MnSc4S7 (space group Cm)
functional: r2SCAN
mean atomic volume: 19.1 Å^3/atom

MgHgZn2S4 (space group I-42m)
functional: Boltzmann equation in r2SCAN
proportion of κ$_{L}$ due to wave-like phonon tunnelling at 300 K (Boltzmann equation, r2SCAN): 3.00 %
lattice thermal conductivity anisotropy κ$_{max}$/κ$_{min}$ at 300 K (r2SCAN): 1.24
lattice thermal conductivity along the least conductive direction at 300 K (r2SCAN): 3.16 W/(m K)
r2SCAN average phonon linewidth-to-frequency ratio at 300 K: 1.8 %
average lattice thermal conductivity at 300 K from the Boltzmann transport equation with r2SCAN: 3.67 W/(m K)

KGaSb$_{4}$ (space group #62)
functional: r2SCAN
formation energy: -0.33 eV/atom

crednerite CuMnO$_{2}$
functional: Boltzmann equation in r2SCAN+U
remark: without scattering by spins
ratio of κ$_{ph}$ along the most conductive direction to that along the least conductive (300 K, Boltzmann equation, r²SCAN+U): 3.05
lattice thermal conductivity along the least conductive direction at 300 K (BTE, r2SCAN+U): 10.23 W/(m K)
directionally averaged κ$_{L}$ at 300 K (BTE, r2SCAN+U): 23.36 W/(m K)

FeIr$_{2}$(015) (space group #71)
functional: r2SCAN
surface energy: 2.36 J m-2

ordered InSe$_{0.75}$S$_{0.25}$ (space group #8), temperature: 300, mass of: S, mass: 79.0
functional: Boltzmann equation in r2SCAN+rVV10, with S's mass set to 79
wave-like tunneling fraction of the lattice thermal conductivity at 300 K from the Boltzmann transport equation in r2SCAN with the mass of one element altered: 1.00 %
four-phonon contribution to the total scattering rate of heat-carrying phonons at 300 K with one element's mass modified (BTE, r2SCAN): 17.0 %
Λ$_{50}$ at 300 K (phonon BTE, r2SCAN, mass of one element changed): 81.2 nm
κ$_{L}$ along a at 300 K (BTE, r2SCAN, one element's mass modified): 1.72 W/(m K)
phonon thermal conductivity along the b axis at T = 300 K from r²SCAN Boltzmann transport calculations with the mass of one atomic species modified: 11.37 W/(m K)
phonon thermal conductivity in the c direction at 300 K from the BTE with r2SCAN force constants and one element assigned a different mass: 10.37 W/(m K)

ordered K$_{1.5}$Na$_{0.5}$WO$_{4}$ (space group #15)
functional: HSE06
calculated band gap E$_{g}$: 6.44 eV

ordered Al$_{2}$CSe$_{0.5}$S$_{0.5}$ (space group #82)
functional: r2SCAN
max. principal κ$_{L}$ (300 K, BTE, r2SCAN): 34.96 W/(m K)
r2SCAN isotope effect P = (κ$_{pure}$ − κ$_{nat}$)/κ$_{nat}$ on the lattice thermal conductivity at 300 K: 7.5 %

HoSe$_{2}$(112) (space group #129)
functional: r2SCAN+rVV10
remark: perhaps lowered by a distortion
surface energy: 0.74 J m-2

Zr$_{2}$ZnAl$_{3}$ (space group #194)
functional: r2SCAN+rVV10
mean atomic volume: 17.2 Å^3/atom

Li$_{2}$Ga$_{7}$ (space group #8)
functional: HSE06
calculated direct gap E$_{g}$^dir: 0.89 eV

MgS (space group F-43m)
functional: r2SCAN
magnetization M: 0.00 μ_B/atom